PBEsol+DMFT gives N1 Pt1 Rh1 Sr2 (P4/mmm) a largest long-lived d-shell local moment in the paramagnetic state of 0.090 Bohr magnetons and a highest instantaneous on-site magnetic moment of the d electrons of 1.180 Bohr magnetons.
LDA gives a rutile MoO2(101) slab (P42/mnm) (film thickness 7.8 Å) a magnetization M of 0.00 Bohr magnetons per atom.